| Formula | Case | Theory | Remark | O 1s binding energy relative to the average for oxygen in the defect-free film [eV] |
|---|---|---|---|---|
| amorphous InGaZnO4 of low density (5.24 g/cm³) | O atom (neighbours Ga at 1.84 Å (which has 4 O), Zn at 1.91 Å (4 O), Zn at 1.97 Å (5 O), In at 2.63 Å (4 O); H at 2.05 Å; 2.05 Å from the defect) at an O vacancy with one H 3.1 Å away (charge -1; as H on metal; the missing O was bonded to 1 In, 2 Ga and 1 Zn; the metals nearest to the vacant site are Zn at 1.6 Å, In at 2.0 Å, Ga at 2.3 Å, In at 3.2 Å and Ga at 3.4 Å) | LAK ΔSCF on r2SCAN geometries | not checked against measurements; a learned potential made the glass; it may ionize in a larger cell; metals trap two of the electrons, and in HSE06 such forms are almost never as stable as charge +1; without the cell's charged background, about 0.2 eV higher per unit of positive charge | -0.52 |